DFT results

Q: What does AM05 give for Al3InN2PAs (space group P1) (remark: doubtful: it includes the strain energy of another functional's geometry)?
A: The ΔE_mix vs. I-4 In4N2PAs and I-4 Al4N2PAs is -2.350 meV per atom.

Task: estimate the HSE06 result for AlIn3N2PAs (space group P1).
Answer: ΔE_mix vs. I-4 In4N2PAs and I-4 Al4N2PAs -5.215 meV per atom